Simulation summary

r2SCAN gives vacancy-mediated F diffusion on the O sublattice in aluminium oxide (#12) (θ-phase, charge state +3) (remark: The guest and the vacancy have formal charges of one sign, so they may repel, and be kept together only by the definition) a migration barrier along [0 1 0] of 1.90 eV, a max. E_TS over solute jumps of 1.90 eV, a two-dimensional migration barrier ΔE_m in the (1 0 0) plane (upper limit) of 2.36 eV and an activation barrier for 3D migration (upper bound) of 3.47 eV.

RPA+ on r2SCAN's orbitals gives migration of the Sb interstitial in silicon carbide (3C, charge state +3) (remark: r2SCAN's barrier changed by -0.59 eV from the smaller supercell to the larger, so it may not be converged in the cell's size; In r2SCAN a form with the displaced host atom further from the guest, or the host further rearranged, lies up to 0.5 eV below the lowest compact form; this method missed its lab check) an E_m (3D) of 3.40 eV.

RPA+ on HSE06's orbitals gives Hf migration by the vacancy mechanism in HfO2 (polar orthorhombic, charge -4) (remark: In 96 sites r2SCAN's value is 4.78 eV, so it may not be converged with the cell's size; r2SCAN's value in the smaller cell, where this and the later corrections are taken, differs from the larger cell's by 0.23 eV; not checked against measurements) a 2NN hop barrier (d = 3.47 Å) of 4.74 eV.